Computed values

α-cristobalite SiO2(101) with 4.9 single silanols per nm², reaction O-SiMe3* + HfCl4 → O-HfCl3* + SiMe3Cl (inhibitor's displacement; following O-H* + SiMe3(NMe2) → O-SiMe3* + HNMe2; the grafted Si is bonded to one O of the surface), 1.63 nm² cell; RPBE//r2SCAN+rVV10 (remark: not checked against measurements); adsorption energy before reaction (negative if bound) 0.15 eV; reaction energy (from the separated reactants to the separated products) 0.01 eV; reaction energy (from the separated reactants to the separated products, at the best site found) -0.03 eV; reaction energy (from the separated reactants to the adsorbed products, before desorption) 0.80 eV; desorption energy of the gaseous product -0.79 eV
2×1 reconstruction of Si(100) saturated with one H per dimer atom, compared against amorphous SiO$_{2}$ carrying 4.1 OH per nm², initial uptake of (2,4-dimethylpentadienyl)(ethylcyclopentadienyl)ruthenium with no inhibitor, p$_{precursor}$ = 10 Pa; transition-state theory on rev-vdW-DF2//r2SCAN+rVV10 (no better than guessing on published processes) (remark: this method missed its lab check on sticking probabilities; first steps on ideal surfaces, not a film's selectivity; one patch of a glass that a learned potential made; the slab has a lower form; this approach missed its lab check on selectivity; uptake on SiO2 is rough); log10 of the uptake rate on H-terminated Si over that on SiO2 (250 °C) -5.7; log10 of the uptake rate on H-terminated Si over that on SiO2 (350 °C) -5.7
monoclinic zirconia [P2$_{1}$/c, no. 14], zirconium self-interstitial, charge -1, spin 1/2, about C1 symmetry, nucleus: Zr with 6 O at 2.13 to 2.48 Å and 2 Zr at 2.63 to 2.67 Å, part of the defect, 2.67 Å from the atom with the most spin; DD-PBE0 on HSE06 geometries; net spin on the atom (in its Voronoi cell) 0.220 electrons
amorphous 4:1:1 indium-gallium-zinc oxide, O atom (bonded to 1 In, 1 Ga and 2 Zn at 1.88 to 2.22 Å), sample 4, generated by quenching, no defect introduced; HSE06 on r2SCAN geometries (remark: such values missed their lab check; a learned potential made the glass); quadrupole coupling C_Q of ¹⁷O -3.46 MHz
near-interface oxygen vacancy in a-Al$_{2}$O$_{3}$/a-In$_{3}$GaZn$_{2}$O$_{8}$, distance to interface 1 = 0.4 Å, in a-Al$_{2}$O$_{3}$, Al coordination number 3, E$_{F}$ − E$_{VBM}$(a-In$_{3}$GaZn$_{2}$O$_{8}$) = 0, μ from the O$_{2}$ molecule; HISS (remark: one site in one model; not converged with the cell's size; a lower structure may be missing; not checked against measurements); formation energy (charge +2) -2.57 eV
4H-SiC(0001) surface with each topmost Si atom terminated by one H atom, etch step (*C)3SiH + NF2(g) → (*C)3Si• + NHF2(g) (NF2• taking H), simulation cell of 0.98 nm²; r2SCAN+rVV10 (remark: on the hexagonally stacked one of this polytype's two terraces); highest occupied level of the slab (after the step, with any gaseous product gone, relative to vacuum) -5.38 eV; lowest unoccupied level of the slab (after the step, with any gaseous product gone, relative to vacuum) -3.63 eV; change in the cell's outward dipole (after the step, with any gaseous product gone, from the surface before the step) -0.01 e Å
the gas-phase dissociative electron attachment e⁻ + ScHCl2 → ScCl2 + H⁻; PBE0-D3(BJ)//ωB97X-D3(BJ) (remark: not checked against measurements); thermochemical threshold energy at 0 K 2.36 eV
NiAl [Pm-3m], Sb on Al's site; r2SCAN + defect scattering theory (remark: not checked against measurements); residual resistivity in the dilute limit 1.87 μΩ cm per at.%